First-principles data

bare diamond(100)-(2×1) with unbuckled dimers, etch step XeF2(g) → F (on 1 C) + XeF (on 1 C) (XeF2 breaking its Xe-F bond), computational cell spanning 1.01 nm² in the surface plane
functional: r2SCAN+rVV10
remark: r2SCAN+rVV10's magnetism here may be an artefact
scissile F–Xe bond length in the transition structure: 2.15 angstrom
ν<sub>imag</sub>(TS) (lower bound): 307 cm⁻¹

amorphous Ga-Zn-O with Ga:Zn = 2:1, O atom (bonded to 2 Ga and 1 Zn; 3.08 Å from the defect) at interstitial H (charge -1; as a hydroxyl; nearest metals Ga at 2.4 Å, Zn at 2.7 Å, Ga at 2.7 Å, Ga at 3.0 Å and Zn at 3.1 Å)
functional: HSE06 on r2SCAN geometries
remark: such values missed their lab check; a learned potential made the glass; metals trap two of the electrons
¹⁷O quadrupole coupling constant (C_Q): 5.17 MHz

gaseous BMe2(SMe), name: (methanethiolato)dimethylborane
functional: G0W0@ωB97X-D3(BJ)//ωB97X-D3(BJ)
electron binding energy of occupied level 1, numbered downward from the highest with degenerate levels taken together: 9.6 eV
electron binding energy of occupied level 2, numbered downward from the highest with degenerate levels taken together: 10.6 eV
electron binding energy of occupied level 3, numbered downward from the highest with degenerate levels taken together: 11.4 eV
electron binding energy of occupied level 4, numbered downward from the highest with degenerate levels taken together: 12.6 eV
electron binding energy of occupied level 5, numbered downward from the highest with degenerate levels taken together: 13.8 eV
electron binding energy of occupied level 6, numbered downward from the highest with degenerate levels taken together: 14.4 eV

α-cristobalite SiO2(101) with 4.9 single silanols per nm², N atom (in a molecule with no bond to the surface; bonded to 2 H and N; accepting an H bond from O) of intact adsorbed tBuNHNH2, coverage 0.61 per nm²
functional: r2SCAN+rVV10
r(N-H): 1.02 angstrom
bond distance R(N–N): 1.43 angstrom
hydrogen-bond distance to the H of the donor O–H group: 1.74 angstrom
Δz above the uppermost heavy atom of the adsorbate-free surface: 1.2 angstrom

ordered Hf<sub>0.5</sub>Zr<sub>0.5</sub>O<sub>2</sub> (space group Pc), V<sub>O</sub>–H<sub>i</sub> center, O site, 2 Hf + 1 Zr neighbours at a mean 2.11 Å, net moment 1 μB at charge +2 and 0 μB at charge +1, metastable form at charge +1
functional: HSE06 + one-dimensional multiphonon theory
remark: one charge is never the lowest (negative U); the pair isn't bound at some charges; other routes probably dominate; near or past the s-wave limit, so it only shows fast capture; such values missed their lab check badly, and real capture can be far faster
direct MPE electron capture cross section at 300 K (initial charge +2): 8.9e-15 cm²
direct MPE electron capture cross section at 150 K (initial charge +2): 8.5e-15 cm²
direct MPE electron capture cross section at 450 K (initial charge +2): 1.1e-14 cm²
electron trapping coefficient at 300 K via direct multiphonon emission, trap charge state +2 prior to capture: 7.7e-08 cm³/s
E<sub>σ</sub> for electron capture near 300 K, initial charge state q = +2: 0.01 eV

clean (111) facet of bixbyite-structured In<sub>2</sub>O<sub>3</sub>, Zr atom (in Cl3Zr; bonded to 3 Cl, and to 3 O of the surface) of reacted ZrCl4 (split into Cl3Zr (on In and O) and Cl (on In)), coverage = 0.56/nm2
functional: r2SCAN ΔSCF on r2SCAN+rVV10 geometries
remark: not checked against measurements; other products may be lower; less sure for a transition metal in a compound
Zr 3d5/2 CLS relative to Zr coordinated to 4 Cl in an isolated ZrCl<sub>4</sub> molecule: -1.93 eV
initial-state contribution to the zirconium 3d5/2 chemical shift from zirconium with 4 bonded chlorine neighbours in ZrCl<sub>4</sub> vapour: -0.65 eV
Zr 3d5/2 final-state shift (screening part only) vs. Zr bonded to 4 Cl in ZrCl<sub>4</sub>(g): -1.28 eV

amorphous In-Ga-O with In:Ga = 2:1, O atom (neighbours Ga at 1.82 Å (which has 5 O), In at 2.08 Å (5 O), In at 2.27 Å (5 O); 3.35 Å from the defect) at an O vacancy with one H 2.7 Å away (charge 0; as H on metal; the missing O was bonded to 2 In and 2 Ga; the metals nearest to the vacant site are In at 1.9 Å, Ga at 2.1 Å, In at 2.2 Å, Ga at 2.5 Å and Ga at 3.6 Å)
functional: LAK on r2SCAN geometries
remark: not checked against measurements; a learned potential made the glass; this form is never the stable one in HSE06
isotropic hyperfine interaction constant of the ¹⁷O nucleus: -32.0 MHz
¹⁷O hyperfine principal value (smallest in magnitude): -25.0 MHz
¹⁷O hyperfine coupling A<sub>yy</sub> (intermediate-magnitude principal value): -25.2 MHz
principal value of A(¹⁷O) with the largest magnitude: -45.7 MHz

ceria (CeO<sub>2</sub>) (space group Fm-3m), Rh<sub>Ce</sub>, using elemental reference phases for the atomic chemical potentials
functional: DFT-HSE06
remark: a hybrid suits this metal reservoir poorly; not checked against measurements
formation energy at the VBM for charge state -1: 13.71 eV
formation energy at the VBM for charge state -2: 15.98 eV
formation energy at the VBM for charge state -3: 18.90 eV

an O vacancy with added F near the interface of SiO2 on the polar faces of GaN, 1.2 Å into the amorphous SiO2 from interface 1, the Ga face, (0001), of GaN against SiO2
functional: DFT-r2SCAN
remark: one site in one model; one charge is only metastable; includes a wider rearrangement of the stack; the same calculation in HSE06 missed its lab check
defect transition level (+1/-1) above E<sub>V</sub> of GaN: 2.39 eV
defect transition level (0/-1) above E<sub>V</sub> of GaN: 2.39 eV

individual bismuth atom on a bare (0001)-oriented alpha-Al<sub>2</sub>O<sub>3</sub> substrate
functional: rev-vdW-DF2
remark: the same calculation in r2SCAN+rVV10 missed its lab check on metal adatoms
adsorption energy referenced to the isolated gas-phase atom (negative if bound): -1.104 eV

La<sub>2</sub>O<sub>3</sub>(0001) (hexagonal, hydroxylated, 10.0 OH/nm²), band of the O-H stretch of weakly hydrogen-bonded OH bonded to Hf and two La (one mode per cell) at the reacting site before the step O-HfCl3* + H2O → O-HfCl2(OH)* + HCl (earlier: HfCl4 binds at O-H and loses Cl as HCl), cell covering 1.2 square nanometres
functional: DFT-PBEsol
remark: such values missed their lab check in r2SCAN+rVV10; one of several forms of this termination
harmonic frequency ω: 3541 cm⁻¹

ordered Ga<sub>0.5</sub>Al<sub>0.5</sub>Sb (space group P-4m2), Se<sub>Sb</sub>, alloy with ordered site occupancies
functional: DFT-HSE06
remark: this method missed its lab check
highest stable charge state: 1 e
lowest stable charge state: 0.00 e

4-atom Re cluster on bare CoSi<sub>2</sub>(111), ending in a Si-Co-Si trilayer, most stable cluster geometry obtained, surface reaction not included
functional: RPBE
remark: the same calculation in r2SCAN+rVV10 missed its lab check; a much lower form counts as reacted only by a slightly stretched bond; rests on an intact structure that is metastable against reacting with the surface
island binding energy per atom with respect to well-separated adatoms (> 0 if bound): -0.47 eV
E<sub>detach</sub> (one atom to an isolated adatom): 0.88 eV
formation energy per atom relative to the bulk metal: 1.11 eV
binding energy per atom relative to free atoms (positive = bound): 5.93 eV
fragmentation energy into adsorbed clusters of 2 and 2 atoms: 4.30 eV

amorphous Ga-Zn-O with Ga:Zn = 1:5, O atom (bonded to 4 Zn; 3.99 Å from the defect) at an O vacancy (charge +2; the missing O was bonded to 2 Ga and 1 Zn; nearest metals Ga at 1.9 Å, Zn at 2.2 Å, Zn at 3.3 Å, Zn at 3.5 Å and Zn at 3.5 Å)
functional: DFT-r2SCAN
remark: not checked against measurements; a learned potential made the glass; includes a lasting rearrangement of the glass; without the cell's charged background, about 0.2 eV higher per unit of positive charge; with the core hole its sign may differ
O 1s XPS binding energy shift (initial-state approximation) referenced to the mean of all O sites in the defect-free film: 0.00 eV
initial-state ΔBE(O 1s) vs. the same atom without the defect: 0.05 eV

6-atom Cu cluster on Cl-covered Si(100)-(2×1), each dimer atom bearing one Cl, unreacted adsorbed state
functional: DFT-PBEsol
remark: the same calculation in r2SCAN+rVV10 missed its lab check; an atom lies within the surface; a larger cell may hold a lower, longer shape; rests on an intact structure that is metastable against reacting with the surface; the flat form isn't level
E<sub>upright</sub>/heaped − E<sub>flat</sub>: -0.15 eV

gallium phosphide (GaP), Sb<sub>Ga</sub>, most stable geometry for each charge state
functional: DFT-r2SCAN
remark: not checked against measurements
one third of the trace of the isotropic elastic dipole tensor, Tr(P)/3, in the +2 charge state with the Fermi energy at the valence-band edge (positive if the defect expands the lattice): 7.9 eV

Ga<sub>2</sub>O<sub>3</sub> glass, reaction Ga-O + HBr → Ga-Br + H-O of one molecule with one Ga-O bond, for cleavage of one 1.79 Å bond chosen for its low transition- and final-state energies, with attack on Ga bound to 4 O and the leaving O bridging 2 Ga at 103°
functional: rev-vdW-DF2 on r2SCAN+rVV10 geometries
remark: the same calculation in r2SCAN+rVV10 missed its lab check on reaction energies; a learned potential made the glass; other bonds change too; the search is unsure in glasses with a metal; the molecule falls apart with no barrier; the attacked bond doesn't fully break
overall reaction energy from the free gas molecule and guest-free glass to the product (negative if downhill): -1.33 eV

MgCl<sub>2</sub> (10-14) surface, ligand transfer Cl* + Hdmae → dmae* + HCl (dmae = 2-dimethylaminoethoxide), which hands dmae to a top Mg atom (originally bonded to 5 Cl), simulation cell with a 1.56 nm² cross-section parallel to the surface
functional: r2SCAN+rVV10
q<sub>TS</sub>(Cl) of the reacting atom (Bader): -0.70 e
q<sub>TS</sub>(H) of the reacting atom (Bader): 0.56 e
q<sub>TS</sub>(O) of the reacting atom (Bader): -1.30 e

sinoite (Si<sub>2</sub>N<sub>2</sub>O), C<sub>N</sub>–N<sub>O</sub> center, most stable geometry for each charge state
functional: DFT-HSE06
remark: the supercell may bias an open shell's anisotropy; not checked against measurements
slope of defect formation energy vs. (001) biaxial tensile strain, charge state -1, Fermi level at VBM: -142 meV/%
strain coefficient of the formation energy for uniaxial stress along [100], tension positive, charge state q = -1, E<sub>F</sub> = VBM: -81 meV/%

Si<sub>3</sub>H<sub>8</sub>* + Cl* → SiH<sub>3</sub>SiH<sub>2</sub>SiH<sub>2</sub>* + HCl* on Co/Si-terminated CoSi(100) with 8.5 Cl·nm⁻² preadsorbed, 1.17 nm² of surface per periodic cell
functional: RPBE//rev-vdW-DF2
remark: the surface itself rearranges; it may split as it lands; the layer rearranges into a higher form than its reference, and a lower one may exist; the barrier may be too high, as the path starts above the reactants' lowest state
activation barrier with respect to the separately adsorbed reactants: 2.91 eV

interstitial O near the SiO<sub>2</sub>/4H-SiC interfaces on both polar faces (model 3), 5.6 Å into the 4H-SiC from interface 1, the Si face, (0001), of 4H-SiC against SiO2, bonded to 1 C + 2 Si at charge +2, bonded to 4 Si at charge -2, Fermi level at the VBM of 4H-SiC, against O2 molecules
functional: DFT-HSE06
remark: one site in one model; not checked against measurements
ΔE<sub>f</sub>, charge state 0: 0.94 eV

SiH<sub>2</sub>Cl<sub>2</sub>* dissociation to SiH<sub>2</sub>Cl* + Cl* on the Ni/Si termination of NiSi(111), Cl-precovered at 6.9 nm⁻², 1.16 nm² of surface per periodic cell
functional: optB88-vdW//rev-vdW-DF2
remark: the same calculation in rev-vdW-DF2 missed its lab check on clean surfaces' barriers; the layer rearranges into a higher form than its reference, and a lower one may exist
reverse reaction barrier with respect to separately adsorbed products: 1.19 eV

4H-SiC (space group P6<sub>3</sub>mc), Al<sub>C</sub>, h configuration on the C sublattice, M(q = 0) = 1 μ_B, M(q = -1) = 0 μ_B, with the q = -1 state metastable
functional: DD-r2SCAN
remark: the same atoms are lower as another defect
generalized coordinate change ΔQ, charge states 0/-1: 0.79 amu^½ Å
largest atom displacement on changing charge state, 0/-1: 0.07 angstrom

the reaction HfI4* + H* → HfI3* + HI* on Hf/N-terminated HfN(100)
functional: harmonic transition-state theory on optB88-vdW//rev-vdW-DF2
remark: the same calculation in rev-vdW-DF2 missed its lab check on barriers; freeing the products takes more than this barrier; a reactant or product has no intact minimum
log10 of the forward rate constant in site⁻¹ s⁻¹ at 200 °C and unit coverages: -15.2
log10 of the forward rate constant in site⁻¹ s⁻¹ at 300 °C and unit coverages: -10.2
log10 of the forward rate constant in site⁻¹ s⁻¹ at 400 °C and unit coverages: -6.6